First-principles data

Vanadium incorporated on the Ga sublattice in chalcopyrite CuGaTe₂ in I-42d (1 in 10) was studied in PBEsol+DMFT, where its maximum dynamically screened moment of a d shell in the paramagnetic state equals 2.514 μ_B and its max. instantaneous d moment equals 2.816 μ_B.
Within PBEsol+DMFT, Mn substituting for B in wurtzite BP in P63mc (1 in 36) is found to have a maximum dynamically screened moment of a d shell in the paramagnetic state of 3.816 μ_B and a max. instantaneous d moment of 3.979 μ_B.
The neutral point defect Vac(Rh) in Ga2 Rh1 Ru1 in P4/mmm (32-atom cell) was studied in PBEsol+DMFT, where its maximum dynamically screened moment of a d shell in the paramagnetic state equals 0.086 μ_B and its max. instantaneous d moment equals 1.445 μ_B.
The point defect Nb(W) in double perovskite Ca₂MnWO₆ (1 in 4) was studied in PBEsol+DMFT (remark: not the ground state), where its maximum dynamically screened moment of a d shell in the paramagnetic state equals 4.761 μ_B and its max. instantaneous d moment equals 4.785 μ_B.
The (010) surface of NiWO4 in P21/c (7.0 Å film) was studied in PBEsol+DMFT, where its maximum dynamically screened moment of a d shell in the paramagnetic state equals 1.867 μ_B and its max. instantaneous d moment equals 1.910 μ_B.
Within PBEsol+DMFT, the point defect Sn(Co) (6-fold site) in Co7 Ge6 Hf4 in Im-3m (1 in 14) is found to have a maximum dynamically screened moment of a d shell in the paramagnetic state of 0.208 μ_B and a max. instantaneous d moment of 1.423 μ_B.
Vanadium incorporated on the Te sublattice (site 3 of 3) in alpha-As₂Te₃ in C2/m (1 in 18) was studied in PBEsol+DMFT, where its maximum dynamically screened moment of a d shell in the paramagnetic state equals 3.240 μ_B and its max. instantaneous d moment equals 3.471 μ_B.
Ru substituting for In in Ni3In in P63/mmc (1 in 6) was studied in PBEsol+DMFT, where its maximum dynamically screened moment of a d shell in the paramagnetic state equals 0.334 μ_B and its max. instantaneous d moment equals 1.593 μ_B.
Within PBEsol+DMFT, Ca5 Mn1 Se6 in C2/m is found to have a maximum dynamically screened moment of a d shell in the paramagnetic state of 4.865 μ_B and a max. instantaneous d moment of 4.878 μ_B.
Within PBEsol+DMFT, Ni3 P4 Pd1 Ti2 Zr1 in Pm is found to have a maximum dynamically screened moment of a d shell in the paramagnetic state of 0.077 μ_B, a max. instantaneous d moment of 1.607 μ_B and a quasi-particle mass in units of the bare band mass of 1.167.
Within PBEsol+DMFT, C3 Cr1 N1 Ti3 in Cm is found to have a maximum dynamically screened moment of a d shell in the paramagnetic state of 1.989 μ_B and a max. instantaneous d moment of 2.569 μ_B.
Cr1 Ir3 in Pm-3m was studied in PBEsol+DMFT, where its maximum dynamically screened moment of a d shell in the paramagnetic state equals 1.089 μ_B, its max. instantaneous d moment equals 2.304 μ_B and its quasi-particle mass in units of the bare band mass equals 1.769.